Formula; Space group; Case; Functional; Remark; Result
V3Cr3RhGa; R3; with the lattice vectors of V3Mo3RhGa; MS2; doubtful; magnetic moment per atom 0.4 Bohr magnetons per atom
Cd6ZnTe7; R3m; -; DFT-PBEsol; -; heat of formation -0.4 eV/atom
ordered EuMg0.5Zn0.5Al3; C222; (100) plane strained biaxially by +3%, remaining dimensions unchanged; DFT-PBEsol; -; "spin polarisation near the Fermi level 69.34 %; maximum local spin moment 6.820 Bohr magnetons; elastic strain energy 16.67 meV per atom; average in-plane stress (tensile positive) 4.023 GPa"
Fe6InGe; P4/mmm; sheared by +4.5% between the [110] and [001] axes; DFT-PBEsol; -; "mean nearest-neighbor separation 2.513 Å; shortest Fe–neighbor distance in the first coordination shell 2.479 Å; longest Fe bond length in the first coordination shell 2.707 Å"
CCl3F3Si; C2/m; at 1.5 GPa; HSE06+D3; -; theoretical minimum vertical band gap 7.810 eV
Ti2Nb3Ru5; P4/mmm; at 5 GPa; DFT-PBEsol; -; DOS near E_F (about ±0.2 eV) 0.893 states/eV per atom
ordered Cs2Rb0.5K0.5Sb; P-6m2; -; vdW-DF3-opt2; doubtful: it includes the strain energy of another functional's geometry; heat of formation -0.5 eV/atom
Ti5Mn3; P4/mmm; -; PET-OMat-S (machine-learned potential); -; cell volume per atom 14 Å3/atom
ordered Zr0.5Ti0.5O2; Pmmm; uniaxial strain ε = +1.2% along [010]; DFT (LDA); -; directional harmonic mean hole mass ⟨1/m_h*⟩⁻¹ 2.351 m0
RbBaHgBi; F-43m; -; TPSS; -; average electron effective mass 0.18 m0
Rb2IrBr5; P4/mmm; -; DFT (LDA); -; cell volume per atom 31 Å3/atom
Sn3Cd3STe5; Cm; -; WC; -; cell volume per atom 28 Å3/atom